optB88-vdW//rev-vdW-DF2 run on the reaction AlH3* → AlH2* + H* on Al-terminated NiAl(100) (remark: this method puts whole depositions too far uphill) finished: ΔE_rxn (species adsorbed separately) = -0.06 eV
HSE06 run on H interstitial near the amorphous Al₂O₃/amorphous SiO₂ interface, site in a-SiO₂ at 4.7 Å from interface no. 1, bound to 1 O in the +1 state and to 1 Si in the -1 state (remark: one site in one model; a metastable level; the H stays a proton, with its electrons on the stack's own atoms; not converged with the cell's size; this method missed its lab check) finished: E_t − E_v (0/-1), a-Al₂O₃ = 3.55 eV, E_C − E_t (0/-1, a-Al₂O₃) = 1.89 eV, E_t − E_v (0/-1), a-SiO₂ = 4.06 eV, E_C − E_t (0/-1, a-SiO₂) = 3.41 eV
transition-state theory with Eckart tunneling on ωB97M-V//ωB97X-D3(BJ) run on gas-phase ligand exchange between SiH₂ClCH₃ and Al(CH₃)₃ to form SiH₂(CH₃)₂ and Al(CH₃)₂Cl (remark: not checked against measurements) finished: log10 of the high-pressure-limit rate constant (cm³ molecule⁻¹ s⁻¹) at 100 °C = -26.3, log10 of the high-pressure-limit rate constant (cm³ molecule⁻¹ s⁻¹) at 200 °C = -23.9, log10 of the high-pressure-limit rate constant (cm³ molecule⁻¹ s⁻¹) at 300 °C = -22.3, log10 of the high-pressure-limit rate constant (cm³ molecule⁻¹ s⁻¹) at 400 °C = -21.2
HSE06 run on indium gallium zinc oxide InGaZnO₄ (P2/m), pair made of W incorporated on the In sublattice and Mg incorporated on the Zn sublattice, Ga and Zn ordered in rows, charge +1, spin 1, on the In site with 6 O at a mean 2.19 Å, about C1 symmetry, nucleus: Ga with 5 O at 1.86 to 2.16 Å, 3.6 Å from the atom with the most spin (remark: sensitive to the k-mesh; rough, as it's sensitive to the k-mesh; the isotropic part lacks core polarization) finished: ⁶⁹Ga principal hyperfine coupling constant (smallest in magnitude) = 14.3 MHz, middle principal value of A(⁶⁹Ga) by magnitude = 14.3 MHz, principal value of A(⁶⁹Ga) with the greatest magnitude = 16.5 MHz
r2SCAN run on α-cristobalite SiO₂(101), single-silanol coverage 4.9 OH/nm², one impact of a neutral 25 eV Ar atom, incident along the normal, aimed at a point 0.1 Å from the highest Si atom, on a line that passes 0.87 Å from O at the top and 1.68 Å from H 0.1 Å above the top, slab at 0 K, at the moment of the greatest force on the projectile (remark: not checked against measurements; one trajectory, not a mean) finished: E_pot relative to the resting slab plus the isolated projectile = 6.62 eV
RPBE//r2SCAN+rVV10 run on Nb(110) slab, initially bare, with I surface coverage of 13.0 atoms per square nanometre, removal of one surface atom as NbI3(g), 0.92 nm² surface cell (remark: not checked against measurements; a rebuilt layer, which a real surface needn't reach; an upper bound) finished: ΔE_rem (minimum over sites found, any ligands supplied by the surface) = 0.73 eV
r2SCAN run on amorphous In-Ga-Zn-O (In:Ga:Zn = 3:1:1), Zn atom (bonded to 5 O; to 4 O without the defect; 3.76 Å from the defect) at an O vacancy holding one H (charge -1; as H on metal; the missing O was bonded to 2 In and 2 Zn; nearest metals Zn at 1.8 Å, Zn at 1.9 Å, In at 2.1 Å, In at 2.6 Å and Zn at 3.7 Å) (remark: not checked against measurements; a learned potential made the glass; it may ionize in a larger cell; metals trap two of the electrons, and in HSE06 such forms are almost never as stable as charge +1; without the cell's charged background, about 0.2 eV higher per unit of positive charge; with the core hole its sign may differ) finished: initial-state Zn 1s core-level shift (CLS) from the mean Zn binding energy in the defect-free film = -0.21 eV, initial-state ΔBE(Zn 1s) vs. the same atom without the defect = 0.11 eV
r2SCAN+rVV10 run on clean (0001) surface of ruthenium, gain peak (mostly the umbrella of CH3 bonded to three Ru) in the infrared difference spectrum (after less before, reacting groups only, field normal to the surface, 20 cm-1 line width) of the step InMe3 → InMe2* + Me*, cell area 1.0 nm² (remark: such values missed their lab check in r2SCAN+rVV10; the product may have lower forms) finished: harmonic frequency = 1184 1/cm
r2SCAN run on In-Zn-O in the amorphous phase (In:Zn at. ratio 5:1), In atom (bonded to 6 O; 3.02 Å from the defect) at an O vacancy holding two H (charge 0; as two H on metals; the missing O was bonded to 3 In; nearest metals In at 1.8 Å, In at 2.2 Å, In at 2.3 Å, In at 3.1 Å and In at 3.3 Å) (remark: such values missed their lab check, which had only other elements; a learned potential made the glass; includes a lasting rearrangement of the glass) finished: ¹¹⁵In quadrupolar coupling constant C_Q = -224 MHz, η_Q = 0.73
rev-vdW-DF2 on r2SCAN+rVV10 geometries run on amorphous Si₄₀C₄₄H₆₀ (SiC:H, [H] = 42 at.%), reaction Si-H + HBr → Si-Br + H2 of one molecule with one Si-H bond, at one 1.49 Å Si–H bond selected for a low product energy, attacked Si coordinated by 1 H and 3 C, leaving H by 1 Si (remark: not checked against measurements; the glass is a bond-switching model) finished: energy of the pre-reaction complex relative to the gas-phase molecule and the bare glass = 0.30 eV
r2SCAN molecular dynamics run on rearranged form of bare β-Ga2O3(010), then modified (O replaced by 2 F: 0.7 per nm²), recoil ejection of GaF from the surface, kick along the outward normal to the group GaF as a whole with ligands that it shared with its neighbours, which has 3 Ga-O and 1 F-Ga bonds to the surface and whose Ga lies 0.53 Å below the highest atom, 1.37 nm² cell at 0 K, one trajectory after a recoil of 16.23 eV finished: potential energy change at 87.95 fs = 9.91 eV, potential energy change at 106.66 fs = 9.95 eV, potential energy change at 123.94 fs = 9.68 eV
HSE06 run on rutile TiO2 (P42/mnm), Pd on Ti's site, charge -2, spin 1, about D2h symmetry, nucleus: O with 2 Ti at 1.86 Å and 1 Pd at 2.16 Å, 2.16 Å from the atom with the most spin, mean of 4 alike finished: smallest-magnitude principal value of the ¹⁷O hyperfine tensor = -23.1 MHz, intermediate-magnitude principal value of the ¹⁷O hyperfine tensor = -23.5 MHz, principal component of A(¹⁷O) with the largest absolute value = -43.8 MHz, core-polarisation term of the isotropic ¹⁷O HFCC = 5.32 MHz
HISS + one-dimensional multiphonon theory with HSE06 coupling run on zinc-blende GaAs (F-43m), O on As's site next to a vacancy of Ga, net spin 2 μB at charge 0 and 1 μB at charge -1 (remark: the carrier changes its orbital on the way; from an extrapolated curve; near or past the s-wave limit, so it only shows fast capture; such values missed their lab check badly, and real capture can be far faster) finished: direct multiphonon hole capture cross-section at 300 K, charge state -1 = 1.6e-13 cm²
transition-state theory on RPBE with r2SCAN+rVV10's prefactor run on Pt adatom on bare TaC(100) (remark: the same calculation in r2SCAN+rVV10 missed its lab check on barriers) finished: jump rate per path along the easiest diffusion direction at 25 °C = 4.5e+06 s⁻¹, jump rate per path along the easiest diffusion direction at 100 °C = 5.4e+07 s⁻¹, jump rate per path along the easiest diffusion direction at 250 °C = 9.3e+08 s⁻¹, jump rate per path along the easiest diffusion direction at 400 °C = 4.5e+09 s⁻¹
r2SCAN+rVV10 on rev-vdW-DF2 geometries run on H-passivated Ge(100)-2×1 surface with H–Ge–Ge–H dimers, ordered monolayer of the alkene C13H26O (Ge-H* + R-CH=CH2 → Ge-CH2CH2R*, R = 11-hydroxyundecyl), packing density 3.13 molecules/nm², 1 per supercell (remark: this kind of calculation missed its lab check; such changes were mostly too negative) finished: work function change upon coating (vacuum level shift, no band bending) = -0.23 eV
HSE06 on r2SCAN geometries run on amorphous In-Ga-Zn-O (In:Ga:Zn = 2:3:1), O atom (bonded to 1 In and 2 Ga; 3.28 Å from the defect) at an O vacancy with one H 2.1 Å away (charge -1; as H on metal; the missing O was bonded to 1 In and 2 Ga; the metals nearest to the vacant site are Ga at 1.6 Å, Ga at 1.6 Å, In at 2.3 Å, Ga at 3.5 Å and Ga at 3.8 Å) (remark: such values missed their lab check; a learned potential made the glass; metals trap two of the electrons, and in HSE06 such forms are almost never as stable as charge +1) finished: nuclear quadrupole coupling constant C_Q of ¹⁷O = 3.00 MHz